Calculated properties

## BaSrZn [P4/mmm], lattice parameters set to BaCaZn values
HSE06 hybrid DFT results
near-Fermi-level density of states (DOS, window half-width ≈ 0.2 eV): 0.754 states/eV per atom

## MgZn3Se2Te2 [P3m1], -3.6% biaxial strain in the (0001) plane
HSE06 hybrid DFT results
cell volume per atom: 25.7 A^3/atom